Computed values

iridium (space group Fm-3m), constant hydrostatic P = −2 GPa, tension ∥ [100], other σij relaxed, σ and ε referenced to the state under P alone by r2SCAN (remark: past the first instability in r2SCAN) => volumetric strain at a tensile strain of 27.5% 14.0 %, volumetric strain at a tensile strain of 30% 15.4 %
gas-phase dissociation Hf(MeCp)Me(OMe) → Hf(MeCp)(OMe) + CH3 by B2GP-PLYP-D3(BJ)//ωB97X-D3(BJ) (remark: not checked against measurements) => bond dissociation energy D_0 3.10 eV
three-step thermal ALD of Rh on the Rh(211) surface with sequential Rh(CH2CHCH2)3, O3 and H2 exposures, doses: 10 Pa for 2 s then 100 Pa for 10 s then 100 Pa for 10 s, with 5 s purges by a mean-field microkinetic model on RPBE//rev-vdW-DF2 (worse than guessing on published processes) (remark: this model missed its lab check; every site acts as a step edge in the model; the precursor already loosens a ligand as it lands; the model has no sink for the precursor's carbon, so any that stays limits growth; etching; that may be false, as this functional puts deposition too far uphill; the outcome rests on a by-product's vapour pressure, which is very unsure; etching may be this functional's error) => net Rh loading per cycle at T = 400 °C -2.1 atoms/nm²
nitrogen-on-oxygen substitutional defect in amorphous indium-gallium-zinc oxide (In:Ga:Zn molar ratio of 3:2:1), at the oxygen site bound to gallium at 1.86 and 1.95 Å and to indium at 2.15 Å before defect formation by HSE06 (remark: a learned potential made the glass; not checked against measurements, and a related check on crystals missed; the RPA puts such levels lower in energy; one site in one model) => E_CBM - E(+1/-1) 0.62 eV
tetragonal P42/nmc Hf0.5Zr0.5O2 with Si substituting 6.25% of the cations, Hf15Zr15Si2O64 SQS supercell, one configuration, matched to the polar phase's (001) plane at 0% biaxial strain, own lowest-energy orientation by r2SCAN+rVV10 (remark: not checked against measurements; the tetragonal cell is distorted, and is tetragonal only on average) => min(apc, bpc, cpc) 5.023 Å, intermediate pseudocubic lattice parameter 5.043 Å, pseudocubic long-axis length 5.294 Å
alpha-quartz silica (space group P3_221), F–F complex (F_O–F_O), charge -1, spin 1/2, about C1 symmetry, nucleus: Si with 1 F at 1.65 Å, 2 O at 1.70 Å and 1 Si at 2.35 Å, part of the defect and with the most spin by HSE06 (remark: this charge is never the stable one; the isotropic part lacks core polarization) => isotropic HFCC of ²⁹Si -584 MHz, axial component b of the ²⁹Si hyperfine tensor (A∥ = a + 2b) -41.5 MHz
gas-phase dissociation AlMePh⁺ → AlMe⁺ + Ph by ωB97M-V//ωB97X-D3(BJ) (remark: not checked against measurements) => dissociation energy at 0 K 4.01 eV
fluorinated hexagonal La2O3(0001), with 15.0 F per nm², surface F atom (bonded to 2 La; 0.1 Å below the surface's top heavy atom; one of 3 alike) by r2SCAN on r2SCAN+rVV10 geometries (remark: one of several forms of this termination; the surface is metastable, as it has a lower form; a little less sure, as it converged slowly) => q_Bader(F) with the core hole (hole charge included) -0.01 e
one Xe atom on free-standing monolayer h-BN with a six-atom hole (one ring) whose 6 rim atoms each carry one H, permeation TS by r2SCAN+rVV10 (remark: within the noise) => magnitude of the imaginary frequency along the path for a fixed sheet 44 cm^-1
beta-gallium oxide, Ca-on-Ga substitution (Ca_Ga), octahedral Ga site, -1 charge state, free-carrier scattering neglected, directionally averaged by HSE06 (partly with r2SCAN force constants) + T-matrix and Boltzmann transport (remark: the same calculation in r2SCAN missed its lab check on dopants that give free carriers; the defect's scattering is probably a little low) => defect concentration for a 10% reduction in lattice thermal conductivity at 300 K 1.2e+20 cm⁻³
single gas-phase pair of neutral Na and Lu atoms, lowest electronic state found, relative to the separated-atom limit by scalar-relativistic LDA (remark: not checked against measurements) => potential energy of interaction with the atoms 0.6 Å apart 613.1 eV, potential energy of interaction with the atoms 0.7 Å apart 349.3 eV, potential energy of interaction with the atoms 0.8 Å apart 210.6 eV, potential energy of interaction with the atoms 0.9 Å apart 133.8 eV, potential energy of interaction with the atoms 1 Å apart 88.13 eV, potential energy of interaction with the atoms 1.1 Å apart 58.92 eV
amorphous InGaZnO4 (cooled at 3 K/ps), O atom (bonded to 1 Ga and 3 Zn; 2.84 Å from the defect) at an O vacancy holding one H (charge -1; as H on metal; the missing O was bonded to 1 Ga and 3 Zn; nearest metals Zn at 2.0 Å, Ga at 2.0 Å, In at 2.1 Å, Zn at 2.8 Å and Ga at 2.9 Å) by r2SCAN (remark: such values missed their lab check; a learned potential made the glass; metals trap two of the electrons, and in HSE06 such forms are almost never as stable as charge +1) => C_Q(¹⁷O) -2.16 MHz, asymmetry parameter of the nuclear quadrupole interaction 0.61